First-principles data

At the r2SCAN+rVV10 level, non-crystalline Si₀.₅Al₀.₃₂Hf₀.₁₈O₀.₇₄N₀.₇₄ (remark: a learned potential made the glass) shows a density of 4.31 g cm⁻³.
According to a learned potential, non-crystalline Si₀.₅Sc₀.₂₆Sr₀.₁₈Ta₀.₀₆O₀.₉₁N₀.₅₄ has a density of 3.762 g cm⁻³, an atomic number density ρ_0 of 74.546 atoms/nm³ and an average coordination number of the cations of 5.060.
According to DFT-r2SCAN, a-Fe₇₀B₁₈P₇Ta₅ (remark: a learned potential made the glass) has a density of 7.95 g cm⁻³.
According to r2SCAN+rVV10, non-crystalline Se₄₈Te₃₉Sb₁₃ (remark: a learned potential made the glass) has a density of 5.27 g cm⁻³.
According to r2SCAN+rVV10, non-crystalline Se₈₁Sb₁₂Ge₇ (remark: a learned potential made the glass) has a density of 4.51 g cm⁻³.
At the r2SCAN+rVV10 level, amorphous Ag5Se95 (remark: a learned potential made the glass) shows a density of 4.539 g cm⁻³, an elastic modulus of 15.341 GPa, a ⟨CN⟩ of 2.242, an average bond distance of 2.418 angstrom and a ΔE_form of 0.092 eV per atom.
According to r2SCAN+rVV10, non-crystalline Zn₀.₆₉Ga₀.₂₂In₀.₀₉O₁.₁₅₅ (remark: a learned potential made the glass) has a density of 5.529 g cm⁻³, an elastic modulus of 90.769 GPa, an average coordination number of the cations of 4.305, an average bond distance of 1.977 angstrom and a ΔE_form of -1.672 eV per atom.
According to DFT-r2SCAN, a-Co₅₆Zr₁₇B₁₅Fe₁₂ (remark: a learned potential made the glass) has a density of 7.84 g cm⁻³.